When Zn in place of one Mo atom 5.0 Å below the Si-terminated tetragonal MoSi2(112) surface is calculated with r²SCAN+rVV10 on rescaled rev-vdW-DF2 geometries (remark: the same calculation in rev-vdW-DF2 missed its lab check on pure metals), the substitution energy (Zn taken from solid Zn, Mo returned to solid Mo) is 3.71 eV.